Calculated properties

When single Co atom on freestanding pristine monolayer InSe is calculated with rev-vdW-DF2 on r2SCAN+rVV10 geometries (remark: not checked against measurements), the through-sheet diffusion barrier from the deepest site is 1.10 eV.
When one Ir atom on free-standing pristine monolayer 1H-WSe2, at 2% biaxial tension is calculated with rev-vdW-DF2 on r2SCAN+rVV10 geometries (remark: not checked against measurements; may not be converged), the through-sheet diffusion barrier from the deepest site is 1.15 eV.
We ran rev-vdW-DF2 on r2SCAN+rVV10 geometries on Hf/InSe monolayer with one upper-face Se monovacancy (one Hf atom, no substrate) (remark: not checked against measurements; may not be converged; the atom pulls one of the sheet's from its place; the highest hop lies on one face, not in the crossing; a lower state that displaces an atom of the sheet isn't counted) and found that its through-sheet diffusion barrier from the deepest site is 1.34 eV.
We ran RPBE on r2SCAN+rVV10 geometries on one Zr adatom on unsupported graphene with a divacancy whose 4 edge carbons are replaced in alternation by N and O (remark: not checked against measurements; assumes that the spin changes freely; leaving the opening costs more) and found that its through-sheet diffusion barrier from the deepest site is 3.18 eV.
We ran HSE06+rVV10 on r2SCAN+rVV10 geometries on single W atom on freestanding pristine monolayer GaSe (remark: not checked against measurements; the top is a crossing of two electronic states) and found that its through-sheet diffusion barrier from the deepest site is 3.68 eV.
We ran r2SCAN+rVV10 on single Mg atom on freestanding pristine monolayer InSe (remark: not checked against measurements; may not be converged) and found that its through-sheet diffusion barrier from the deepest site is 1.55 eV.
We ran rev-vdW-DF2 on r2SCAN+rVV10 geometries on one tungsten atom on an unsupported 1T-phase PtS2 monolayer with one sulfur vacancy on the upper side (remark: not checked against measurements; assumes that the spin changes freely; a lower state that displaces an atom of the sheet isn't counted) and found that its through-sheet diffusion barrier from the deepest site is 3.70 eV.
We ran HSE06+rVV10 on r2SCAN+rVV10 geometries on single Pt atom on freestanding pristine monolayer GaSe (remark: not checked against measurements) and found that its through-sheet diffusion barrier from the deepest site is 2.16 eV.
We ran r2SCAN+rVV10 on one Mo adatom on defective free-standing monolayer 1T-PtSe2 (one Pt vacancy) (remark: not checked against measurements; a much deeper state that heals the lattice may be missing; leaving the opening costs more; a lower state that displaces an atom of the sheet isn't counted) and found that its through-sheet diffusion barrier from the deepest site is 3.19 eV.
When one Mo atom on free-standing pristine monolayer 1H-WSe2, at 6% biaxial tension is calculated with HSE06+rVV10 on r2SCAN+rVV10 geometries (remark: not checked against measurements; may not be converged), the through-sheet diffusion barrier from the deepest site is 3.68 eV.
When Cu adatom on a free-standing 1T-TiS2 monolayer with a nearest-neighbour S divacancy across the layer, one vacancy in the top and one in the bottom face is calculated with rev-vdW-DF2 on r2SCAN+rVV10 geometries (remark: not checked against measurements; the empty opening is metastable; assumes that the spin changes freely), the through-sheet diffusion barrier from the deepest site is 0.90 eV.
When Nb/GaS monolayer with one upper-face S monovacancy (one Nb atom, no substrate) is calculated with RPBE on r2SCAN+rVV10 geometries (remark: not checked against measurements; the atom pulls one of the sheet's from its place; leaving the opening costs more), the through-sheet diffusion barrier from the deepest site is 2.83 eV.
When one N atom on free-standing pristine hexagonal bilayer SiO2 is calculated with r2SCAN+rVV10 (remark: r2SCAN+rVV10 missed the one such barrier measured; the atom probably desorbs more easily than it passes; a lower state that displaces an atom of the sheet isn't counted), the barrier to pass through the sheet from its deepest site is 0.45 eV.
We ran HSE06+rVV10 on r2SCAN+rVV10 geometries on Mo/GaS monolayer with one upper-face S monovacancy (one Mo atom, no substrate) (remark: not checked against measurements; assumes that the spin changes freely) and found that its through-sheet diffusion barrier from the deepest site is 4.32 eV.
When individual Cr atom on a free-standing 1H-MoSe2 membrane with a hole of one Mo atom and the six Se atoms bonded to it is calculated with r2SCAN+rVV10 (remark: not checked against measurements; the empty opening is metastable; assumes that the spin changes freely; leaving the opening costs more; a lower state that displaces an atom of the sheet isn't counted), the through-sheet diffusion barrier from the deepest site is 0.38 eV.
We ran RPBE on r2SCAN+rVV10 geometries on one hafnium atom on an unsupported hexagonal BN monolayer with a 21.8° tilt boundary of five- and seven-membered rings, with B-B bonds (remark: not checked against measurements; an electronic state is unsure) and found that its through-sheet diffusion barrier from the deepest site is 2.54 eV.
When one Ta atom on free-standing monolayer h-BN with a six-atom hole (one ring) whose 6 rim atoms each carry one H is calculated with RPBE on r2SCAN+rVV10 geometries (remark: not checked against measurements; leaving the opening costs more; a lower state that displaces an atom of the sheet isn't counted), the through-sheet diffusion barrier from the deepest site is 0.43 eV.
We ran RPBE on r2SCAN+rVV10 geometries on one Ru atom on free-standing pristine monolayer 1H-MoS2, at 6% biaxial tension (remark: not checked against measurements; may not be converged; assumes that the spin changes freely) and found that its through-sheet diffusion barrier from the deepest site is 1.35 eV.
We ran r2SCAN+rVV10 on one In atom on free-standing graphene with a trivacancy (remark: not checked against measurements; leaving the opening costs more) and found that its through-sheet diffusion barrier from the deepest site is 0.81 eV.
When one Ru atom on free-standing pristine monolayer 1H-WSe2, at 6% biaxial tension is calculated with HSE06+rVV10 on r2SCAN+rVV10 geometries (remark: not checked against measurements), the through-sheet diffusion barrier from the deepest site is 1.16 eV.
We ran r2SCAN+rVV10 on Ta single atom on a free-standing 1H-WSe2 monolayer with a single O-for-Se substitution in the top Se layer (remark: not checked against measurements; the highest hop lies on one face, not in the crossing; assumes that the spin changes freely; a lower state that displaces an atom of the sheet isn't counted) and found that its through-sheet diffusion barrier from the deepest site is 2.47 eV.
When single iron adatom on suspended monolayer MoTe2 (1H polytype) without defects is calculated with r2SCAN+rVV10 (remark: not checked against measurements; assumes that the spin changes freely), the through-sheet diffusion barrier from the deepest site is 2.69 eV.
When one Sb atom on free-standing monolayer 1H-WSe2 with one W vacancy is calculated with rev-vdW-DF2 on r2SCAN+rVV10 geometries (remark: not checked against measurements; assumes that the spin changes freely; leaving the opening costs more), the through-sheet diffusion barrier from the deepest site is 2.43 eV.